DFT results

Within LDA, ordered Mo0.5W0.5N (P-6m2, no. 187) (1/1 superlattice) is found to have an average volume per atom of 9.8 A^3/atom.
PdNiSi (P4/nmm, no. 129) was studied in HSE06, where its formation energy from the elements equals -0.77 eV/atom.